DFT results

Within r2SCAN + T-matrix and Boltzmann transport, Nb on C's site in 4H-SiC (P63mc) (4H polytype, quasi-cubic (k) C site, charge +2, 1 unpaired electron, Nb relaxed off the site, no free-carrier scattering, 1e20 defects/cm³, averaged over directions) (remark: this method missed its lab check on dopants that give free carriers; the defect's scattering is probably a little low; leaves out scattering by the defect's spin or reorientation) is found to have a κph at room temperature for a 20 nm phonon-boundary scattering length of 20.0 W/m-K, a κph at room temperature for a 100 nm phonon-boundary scattering length of 35.5 W/m-K and a κph at room temperature for a 1000 nm phonon-boundary scattering length of 57.1 W/m-K.
Within DFT-LDA, layer-ordered wurtzite GaN with Sc on 16.7% of cation sites, filling one basal plane after the next adjacent one (fully relaxed Ga40Sc8N48 supercell, single-domain) (remark: not checked against measurements) is found to have a C11 of 326 GPa, a C12 of 133 GPa, a C13 of 113 GPa, a C33 of 341 GPa and a C44 of 71 GPa.
Within transition-state theory on r2SCAN+rVV10, the reaction O-H* + SiH2I2 → O-SiHI2* + H2 on amorphous SiO2 with 4.1 OH/nm² (1.45 nm² supercell, gas pressure 10 Pa) (remark: this method missed its lab check on sticking probabilities; one patch of a glass that a learned potential made; the slab has a lower form; with estimated vibrations) is found to have a base-10 logarithm of the Arrhenius A factor for reaction from the adsorbed precursor state in s⁻¹ at 250 °C of 11.6 and a log10 of the rate constant from the adsorbed state in s⁻¹ at 250 °C of -0.1.
(Ca, Ti)-codoped w-AlN with Ca on 8.33% and Ti on 8.33% of cation sites ((0001) epitaxial film, +2% biaxial strain, alloy modeled by one Al40Ca4Ti4N48 SQS) was studied in r²SCAN (remark: not checked against measurements), where its basal-plane static dielectric constant at fixed strain equals 9.44 and its ε∥(0) for E ∥ c at fixed strain equals 11.92.